DFT results

| formula | space group | case | theory | remark | result |
|---|---|---|---|---|---|
| a-InGaZnO (In:Ga:Zn = 2:1:1) | - | In atom (neighbours O at 2.09, 2.10, 2.16, 2.19 and 2.23 Å; nearest metal In at 3.12 Å; 4.32 Å from the defect) at an O vacancy (charge +1; the missing O was bonded to 3 In; nearest metals In at 1.8 Å, In at 2.1 Å, In at 2.3 Å, In at 3.1 Å and Ga at 3.3 Å) | r²SCAN | not checked against measurements; a learned potential made the glass; it may ionize in a larger cell; this method's Ga and In couplings were 30 to 70% too small in two measured radicals; the isotropic part lacks core polarization; this form is never the stable one in HSE06 | isotropic hyperfine interaction with the indium-115 nucleus 202 MHz; ¹¹⁵In hyperfine coupling tensor principal component (smallest in magnitude) 199 MHz; intermediate-magnitude principal value of the ¹¹⁵In hyperfine tensor 200 MHz; principal value of A(¹¹⁵In) with the largest magnitude 206 MHz |
| tetragonal (P42/nmc) ZrO₂ co-doped with Y on 3.12% and Sc on 3.12% of the cation sites, with compensating vacancies on 1.56% of the O sites | - | fully relaxed, single Zr₃₀YScO₆₃ SQS | GGA-PBEsol | not checked against measurements | mean optical dielectric constant 5.52 |
| C | Fd-3m | vacancy of C next to interstitial H, charge -1, spin 1, about C3v symmetry, nucleus: C with 4 C at 1.49 to 1.55 Å, 1.49 Å from the atom with the most spin, mean of 3 alike | DD-PBE0 on HSE06 geometries | - | carbon-13 contact hyperfine coupling -9.20 MHz; b(¹³C) (where A∥ = a + 2b) 0.65 MHz; spin density integrated over the atom's Voronoi cell -0.006 electrons |
| gaseous MoCl2Br3 | - | name: tribromodichloromolybdenum | ωB97M-V without VV10//ωB97X-D3(BJ) | - | molecular dipole moment 1.52 D |
| wurtzite GaN | P6₃mc, no. 186 | S-for-N substitution (S(N)), charge state +1, free-carrier scattering neglected, directionally averaged | PBEsol (partly with r2SCAN force constants) + T-matrix and Boltzmann transport | the same calculation in r2SCAN missed its lab check on dopants that give free carriers; the defect's scattering is probably a little low | κ_L at 300 K with 1 × 10¹⁷ defects/cm³ 224 W/(m K); phonon thermal conductivity at 300 K and a defect density of 1 × 10¹⁸ cm⁻³ 223 W/(m K); phononic thermal conductivity at 300 K with 1 × 10¹⁹ defects per cubic centimetre 209 W/(m K); κ_latt(300 K) at a defect concentration of 1×10²⁰ cm⁻³ 150 W/(m K); lattice thermal conductivity at 300 K for a defect concentration of 1 × 10²¹ cm⁻³ 72.5 W/(m K) |
| the reaction Ru(chd)(CO)3* → Ru(CO)3* + chd* on Ru(0001) | - | chd: 1,3-cyclohexadiene | harmonic transition-state theory on r2SCAN+rVV10//rev-vdW-DF2 | the same calculation in rev-vdW-DF2 missed its lab check on barriers; only an estimate, as no saddle converged | log10(k_1/s⁻¹), forward step, T = 200 °C -2.0; log10(k_1/s⁻¹), forward step, T = 300 °C 0.8; log10(k_1/s⁻¹), forward step, T = 400 °C 2.7; log10 of the reverse reaction rate per site in s⁻¹ at unit coverages and 300 °C -6.5; log10 of the reaction probability per incident gas molecule at 300 °C 0.0 |
| amorphous HfO₂ surface bearing 6.7 OH groups per nm² | - | MoCl5 adsorbed on a full inhibitor layer of ethanol (bound by EtOH + OH* → C2H5O* + H2O; 5.9 per nm²), less one molecule per cell,, A = 1.19 nm² per cell | rev-vdW-DF2//r2SCAN+rVV10 | not checked against measurements; its electronic state is in doubt; one patch of a glass that a learned potential made; the adsorbed precursor has a lower state, perhaps behind a barrier | adsorption energy of the intact molecule, negative when bound -0.62 eV |
| W(110) (clean surface) | - | Mo(C6H6)2 adsorbed on a full inhibitor layer of (dimethylamino)trimethylsilane (bound by SiMe3(NMe2) → SiC5H14N* + ½ H2; 2.0 per nm²), less one molecule per cell,, A = 1.48 nm² per cell | r2SCAN+rVV10 | - | minimum Mo(molecule)–W(surface) distance 2.82 angstrom; minimum C(molecule)–W(surface) distance 2.13 angstrom; Mo height of the precursor above the pristine layer's top heavy atom -2.4 angstrom; net Bader charge of the adsorbed molecule -1.84 e |
| Rh | Fm3̄m, no. 225 | vacancy-trapped chlorine, Cl neighboring 12 Rh, incl. vacancy formation, μ_Cl from Cl₂(g) | PBEsol on rescaled r2SCAN geometries | not checked against measurements | energy of solution ΔE_sol (ZPE not included) 2.85 eV; energy of solution corrected for zero-point vibrations using r2SCAN frequencies 2.86 eV |
| fluorinated In₂O₃(111) surface of the bixbyite phase at a F coverage of 3.4 nm⁻² | - | reaction InCl2* + F* → In vacancy + InFCl2(g) at a top In atom (originally bonded to 3 O and 3 F), surface area of 1.78 nm² per cell | ωB97M-V//r2SCAN+rVV10 | not checked against measurements; a state may be metastable | ΔE_des of the etch product 6.16 eV |
| phosphosilicate glass (PSG) with P:Si = 1:8 (Si₃₂P₄O₇₄ model) | - | reaction P=O + NH3 → P(NH2)-OH of one molecule with one P=O bond, at one 1.45 Å bond picked for a low transition state and for a low product, with the attacked P bonded to 4 O, and the double bond's O to 1 P, in the product | r2SCAN+rVV10 | the glass is a bond-switching model | atoms-in-molecules (AIM) charge on the P undergoing attack 3.72 e; Bader charge of the double-bond O -1.43 e; q_Bader(N of the molecule) -1.65 e; transferred-H Bader charge 0.66 e |
| ordered Hf₀.₅Zr₀.₅O₂ | P1̄, no. 2 | Fe interstitial (Feᵢ), alloy with an ordered atomic arrangement | r2SCAN with HSE06 band edges | a lower state may be missing; less sure for a partly filled d or f shell; the host's gap may be too narrow | (0/-) charge transition level above the VBM 4.53 eV; (0/-) charge transition level below the CBM 0.85 eV |
| gas-phase dissociative ionization e⁻ + Hdmamp → CH3C(CH2)(CH3)OH + NMe2⁺ + 2 e⁻ | - | parent molecule: 1-dimethylamino-2-methyl-2-propanol | PBE0-D3(BJ)//ωB97X-D3(BJ) | a ground state's spin is unsure; the ion is taken intact, though it has a lower isomer | E_th (thermochemical, 0 K) 11.89 eV |
| In adsorbed on free-standing single-layer 2H-MoSe₂ | - | - | HSE06 | such sites, shapes and spins missed their lab check | total spin magnetisation (q = +1) 0.0 μ_B; nearest-neighbor distance of the In atom (to Se) in the +1 charge state 3.08 angstrom; height of indium above the surface atomic plane of the 2D layer (charge state +1) 2.39 angstrom; Bader charge on In (q = +1) 0.75 e; total spin magnetisation (q = 0) 1 μ_B; nearest-neighbor distance of the In atom (to Se) in the 0 charge state 2.98 angstrom |
| densified amorphous SiO2 | - | one CO molecule, at one cell's bottleneck, in a ring of 7 Si and 7 O atoms, centred 1.92 Å from the nearest atom of the undisturbed glass, closest contact O to O 2.35 Å | r2SCAN+rVV10 | the glass is a bond-switching model | hop distance over the barrier 5.9 angstrom; maximum host-atom displacement between the endpoints of the migration step 0.3 angstrom; saddle-point energy of that single hop relative to its higher-energy endpoint (lower-precision settings) 1.49 eV; single-jump E_a from the more stable side (coarser settings) 1.98 eV |
| gas-phase ion-pair formation e⁻ + FeCpH(CO)2 → FeH(CO)2⁺ + Cp⁻ + e⁻ | - | - | ωB97M-V//ωB97X-D3(BJ) | not checked against measurements; a ground state's spin is unsure; a structure keeps a stray imaginary mode | E_th (thermochemical, 0 K) 9.49 eV |
| a-InGaZnO (In:Ga:Zn = 4:1:1) | - | Zn atom (bonded to 4 O; 2.60 Å from the defect) at interstitial H (charge +1; as a hydroxyl; nearest metals In at 2.6 Å, Zn at 2.6 Å, In at 2.7 Å, In at 2.8 Å and Ga at 3.2 Å) | r²SCAN | not checked against measurements; a learned potential made the glass; without the cell's charged background, about 0.2 eV higher per unit of positive charge; with the core hole its sign may differ | initial-state ΔBE(Zn 1s) vs. the Zn mean in the defect-free film 0.10 eV; initial-state Zn 1s core-level shift (CLS) from the same atom's binding energy in the pristine structure 0.16 eV |
| pristine (1̄11) facet of m-ZrO₂ | - | C atom (bonded to 2 H and 2 C; one of 2 alike) of intact adsorbed Ru(EtCp)2, surface concentration Γ = 0.75 nm⁻² | r2SCAN on r2SCAN+rVV10 geometries | - | ground-state partial charge on C from Bader analysis 0.06 e; Q_Bader of C (final state, incl. core-hole charge) -1.08 e; screening electrons gained by the adsorbate with the core hole (Bader count, which overstates charge transfer) 0.07 |
| Ti(CH3CH(CH3)OH)(CH3CH(CH3)O)3(NH) adsorbed on N/Ti-terminated TiN(100) | - | - | rev-vdW-DF2 | - | Bader net charge Q_ads -0.91 e; adsorption-induced work function change at a coverage of one adsorbate per 1.34 nm² -0.48 eV; highest unscaled harmonic adsorbate frequency ω_max 3421 cm^-1 |
| rutile SnO₂ | P4₂/mnm, no. 136 | Na-for-Sn substitution (Na(Sn)), charge state -3, free-carrier scattering neglected, defect concentration 1 × 10²⁰ cm⁻³, directionally averaged | r2SCAN + T-matrix and Boltzmann transport | this method missed its lab check on dopants that give free carriers; the defect's scattering is probably a little low; the change in the bonds probably reaches beyond the atoms calculated | lattice thermal conductivity κ_L at 300 K including only the force-constant perturbation of the defect 30.6 W/(m K) |
| Nb3B4 | Immm | r2SCAN structure, axes a < b < c | HSE06 + Boltzmann transport with a constant mean free path | the same calculation in r2SCAN missed its lab check | single-band carrier concentration at 295 K from the absolute value of the mean R_H 5.03 ×10²² cm⁻³; Hall mobility per nm of mean free path at 295 K 1.16 cm2/V·s |
| gas-phase ion-pair formation e⁻ + Ru(C2Me2)(CO)4 → Ru(C2Me2)(CO)3⁻ + CO⁺ + e⁻ | - | C2Me2: 2-butyne | ωB97M-V//ωB97X-D3(BJ) | not checked against measurements; far from the other functionals | E_th (thermochemical, 0 K) 13.94 eV |
| reaction of H₂SO₄ with Si(OSiH₃)(OH)₂–OSiH₃ (model compound for SiO₂) that cleaves the Si–O linkage in aqueous solution | - | associative alternative to the most favorable pathway found, 1 M etchant as a preformed complex, 3 added explicit waters | ωB97M-V/C-PCM//B3LYP-D4 | this method missed its lab check | largest free energy barrier at 25 °C measured from the reactants or any preceding minimum 97.7 kJ mol⁻¹ |
| InGaZnO₄ | P2/m, no. 10 | Li-Si pair (Li(Zn)–Si(Ga)), cation-ordered structure, lowest-energy configuration for each charge state | HSE06 | the supercell may bias an open shell's anisotropy; not checked against measurements | Fermi level above E_V at which the stable charge state changes between +1 and 0, for a hydrostatic volume change of -1.5% 0.377 eV; Fermi level above E_V at which the stable charge state changes between +1 and 0, for a hydrostatic volume change of +1.5% 0.495 eV; (+1/0) charge transition level above the VBM at -2% biaxial strain in the (001) plane 0.598 eV; (+1/0) charge transition level above the VBM at +2% biaxial strain in the (001) plane 0.267 eV; thermodynamic transition level ε(+1/0) relative to the valence band maximum, uniaxial stress along [100] giving -1% strain 0.451 eV; thermodynamic transition level ε(+1/0) relative to the valence band maximum, uniaxial stress along [100] giving +1% strain 0.424 eV |